Computed values

CH₂OH adsorbate on Rh(111) precovered with acetylacetonate (acac) at an areal density of 1.9 nm⁻², 1.57 nm² cell, acac: acetylacetonate by r²SCAN+rVV10//rev-vdW-DF2 (remark: the same calculation in rev-vdW-DF2 missed its lab check on clean surfaces; the slab's lower magnetic state isn't used; the clean surface's cell may differ in width) => ΔE_ads relative to the clean surface (positive = weaker adsorption) -0.09 eV
α-cristobalite SiO2(101) with 4.9 single silanols per nm², reaction O-MoCl4* + iPrOH → O-MoCl3(OiPr)* + HCl (co-reactant's ligand exchange; following O-H* + MoCl5 → O-MoCl4* + HCl; the grafted Mo is bonded to one O of the surface), 1.63 nm² cell by r²SCAN+rVV10 (remark: this method missed its lab check on barriers; the path ends above the lowest product, and the step's own rise may be far lower) => overall barrier height, largest energy difference between any state and a later, higher one, counting desorption 1.30 eV
amorphous In-Zn oxide (In:Zn = 1:2), Zn atom (bonded to 4 O; 2.92 Å from the defect) at an O vacancy (charge +2; the missing O was bonded to 1 In and 3 Zn; nearest metals Zn at 2.1 Å, Zn at 2.3 Å, In at 2.6 Å, Zn at 2.9 Å and Zn at 2.9 Å) by r2SCAN meta-GGA (remark: not checked against measurements; a learned potential made the glass; without the cell's charged background, about 0.2 eV higher per unit of positive charge; with the core hole its sign may differ) => initial-state contribution to the Zn 1s binding energy shift from the average over Zn atoms in the defect-free film 0.05 eV, change in the atom's initial-state Zn 1s binding energy on introducing the defect -0.01 eV
aqueous conversion of [GeF(OH)(H2O)2] (seesaw, singlet) to [GeF(OH)(H2O)] (trigonal pyramidal, singlet), stoichiometry completed with H₂O(l) by r²SCAN-D4/SMD//B3LYP-D4 with no outer waters (remark: not checked against measurements) => ΔG⦵ at 25 °C -14.9 kJ mol⁻¹